Q: What does MACE-MPA-0+D3(BJ) (machine-learned potential) give for ZnAg2GeS2Se2 (Fmm2)?
A: The mean atomic volume is 22.9 Å3/atom.

Q: What does r2SCAN give for SnHfCa2PN3 (Pm)?
A: The DOS near E_F (about ±0.2 eV) is 0.022 states/eV per atom.